Sc4RuRh2Sn (R-3m), neutral Sn on the Sc site (Sn_Sc) (14-fold site), 32-atom cell, from the pure elements | r²SCAN+SOC (remark: doubtful: it includes the strain energy of another functional's geometry) | energy of formation 0.76 eV
LaCu4In (F-43m), neutral La-site vacancy (V_La), 24-atom cell, from the pure elements | optB86b-vdW (remark: doubtful: it includes the strain energy of another functional's geometry) | energy of formation 2.34 eV
hexagonal AgNiO2 (P63/mmc), neutral Ni-site vacancy (V_Ni), 32-atom cell, from the pure elements | r²SCAN+rVV10 (remark: doubtful: it includes the strain energy of another functional's geometry) | energy of formation 4.50 eV
Ca2BiTaO6 (R-3), neutral Ca vacancy, 30-atom cell, from the pure elements | MACE-MPA-0 (machine-learned potential) | energy of formation 5.89 eV
Ti4AgAl5 (P4/mmm), neutral Ti-site vacancy (V_Ti) (site 2 of 2), 40-atom cell, from the pure elements | GGA-PBEsol | energy of formation 1.86 eV
LaSc2NO2 (P-3m1), neutral interstitial C (C_i), 54-atom cell, from the pure elements | OFR2 (remark: doubtful: it includes the strain energy of another functional's geometry) | energy of formation 3.77 eV
Ba4In2O (P21/m), neutral interstitial N (N_i), 28-atom cell, from the pure elements | HSE (remark: doubtful: it includes the strain energy of another functional's geometry) | energy of formation -0.47 eV
CaGa4 (P-1), neutral Ga-site vacancy (V_Ga) (site 2 of 2), 25-atom cell, Ga-rich | r²SCAN | energy of formation 0.94 eV
Sc3TlB (Pm-3m), neutral Sc-site vacancy (V_Sc), 35-atom cell, from the pure elements | r²SCAN | energy of formation 3.90 eV
Mn3FeAl4 (P4/mmm), neutral Al on the Mn site (Al_Mn) (next to 8 Al and 6 Mn), 32-atom cell, from the pure elements | vdW-DF-cx (remark: doubtful: it includes the strain energy of another functional's geometry) | energy of formation 0.74 eV
Mn6N (C2/m), neutral Mn vacancy, 28-atom cell, Mn-rich | GGA-PBEsol (remark: doubtful: the cells may be in different spin or electronic states, so their differences needn't come from the stated change) | energy of formation 2.42 eV
ordered Zn0.25Cd0.75Se (P-43m), neutral Se-site vacancy (V_Se), 32-atom cell, from the pure elements | LDA (remark: doubtful: it includes the strain energy of another functional's geometry) | energy of formation 3.19 eV
ordered Ca4Sb2.5P0.5 (I-4), neutral native Sb interstitial (Sb_i), 28-atom cell, from the pure elements | GAM (remark: doubtful: it includes the strain energy of another functional's geometry) | energy of formation 0.91 eV
FeAg3F7 (Cmmm), neutral F vacancy (4-fold site), 33-atom cell, from the pure elements | r²SCAN+rVV10 (remark: not the ground state) | energy of formation 2.15 eV
Sc9HfAl2 (P4/mmm), neutral native Al interstitial (Al_i), 24-atom cell, from the pure elements | PET-OMat-S (machine-learned potential) | energy of formation 1.75 eV
Ca4Ag3Ge (R-3m), neutral Ag on the Ge site (Ag_Ge), 32-atom cell, from the pure elements | LDA (remark: doubtful: it includes the strain energy of another functional's geometry) | energy of formation 0.88 eV